## Al2 N4 Sc1 Y1 in Pmm2, -1.5% biaxial strain parallel to (100)
PET-OMAD-S (machine-learned potential) results
energy relative to the unstrained structure: 7.712 meV per atom
⟨σ∥⟩ (tension positive): -7.857 GPa

## Pt1 Ru5 in P-6m2
PET-OMat-S (machine-learned potential) results
mean atomic volume: 14.1 Å3/atom